Ge(100)-(2×1), with one H on each dimer atom, reaction Ge-H* + BCl3 → Ge-Cl* + BHCl2 (ligand's swap with surface hydrogen), 1.28 nm² cell by r2SCAN+rVV10 => d(Ge-Cl) of the new bond, product 2.19 Å